Calculated properties

CuYS₂ in Pnma
functional: r²SCAN
hole Frohlich coupling: 1.43
hole polaron binding: 53 meV
hole polaron mass: 1.5 m_e

Rh₃Se₈/6H-SiC(0001) Schottky contact
functional: r2SCAN with HSE06 band edges
remark: this method failed its lab check
electron barrier: 0.42 eV
hole barrier: 2.49 eV